Within r2SCAN, SnAg2GeTe4 (Fmm2) is found to have a volume of 32.5 Å3/atom.